DFT results

Within r2SCAN meta-GGA, OsYb2H6 in Fm-3m (temperature: 300) is found to have a κ_L along the highest-κ direction at 300 K (r2SCAN, BTE) of 8.97 W/mK, an average LTC at 300 K excluding isotope scattering, from r2SCAN Boltzmann transport calculations of 9.34 W/mK, a four-phonon contribution to the total scattering rate of heat-carrying phonons at 300 K (BTE, r2SCAN) of 19.0 %, a mean free path above which phonons carry half of the heat at 300 K (Boltzmann transport, r²SCAN) of 57.6 nm, an a-axis lattice thermal conductivity at 300 K (r2SCAN, phonon BTE) of 8.97 W/mK and a κ_ph(300 K) parallel to b from the Peierls–Boltzmann equation at the r²SCAN level of 8.97 W/mK.
Measurements on SrCo2Al9 (P6/mmm) find a density of 3.49 g/cm³ (single crystal, measured density). SrCo2Al9 in P6/mmm was studied in r2SCAN meta-GGA, where its crystallographic density D_x equals 3.58 g/cm³, its formation energy with respect to competing phases equals -53 meV/atom, its cohesive energy of the solid equals 4.03 eV atom⁻¹ and its DOS at E_F equals 0.13 per eV per atom.
CaSbS2F in Pca2_1 (no spin) was studied in r2SCAN+rVV10, where its calculated minimum direct band gap equals 1.15 eV.
Within r2SCAN+rVV10 with independent particles and HSE06's gap, NaN5 in C2/c (gap: HSE06, wavelength: 589, thickness: 500) is found to have a spread in the absorption edge across light polarizations of 0.23 eV, an abs. coeff. (589 nm) of 0.00 per μm, a theoretical maximum solar cell efficiency for a film 500 nm thick of 0.0 %, a high-frequency dielectric constant ε_∞ in the independent-particle approximation of 2.40 and a reciprocal dispersive power of 50.1.